Computed values

Sn_Co in CoSi2(111) (Si-terminated, site depth 3.8 Å); BEEF-vdW on rescaled rev-vdW-DF2 geometries (remark: the same calculation in rev-vdW-DF2 missed its lab check on pure metals; the thin clean slab is slightly more stable with its upper planes slid; metastable, as a structure with a displaced host atom lies lower); substitution energy (Sn taken from solid α-Sn, Co returned to ferromagnetic solid Co): 3.92 eV
F-doped Rh(100) (one substitutional dopant, site 1.8 Å below the surface); rev-vdW-DF2 (remark: this method missed its lab check on pure metals; metastable, as the impurity lies over 1 eV lower away from the site); substitution energy of F for Rh (F referenced to gas-phase HF minus ½ H2, Rh to solid Rh): 3.74 eV; solute segregation energy (zero at the corresponding site 3.7 Å deep, negative where this site is more stable): 0.08 eV
S-substituted TaSi2(10-12) (Si-terminated, one Si → S, site depth 0.4 Å); rev-vdW-DF2 (remark: this method missed its lab check on pure metals); substitution energy ΔE_sub (S reservoir: H2S gas minus H2, Si reservoir: solid Si): -1.32 eV; solute segregation energy (zero at the corresponding site 4.2 Å deep, negative where this site is more stable): -1.81 eV
substitutional gold on an tungsten site in a-WN, arithmetic mean over sites; RPBE on r2SCAN geometries (remark: not checked against measurements; a learned potential made the glass); substitution energy relative to bulk Au and bulk W: 2.19 eV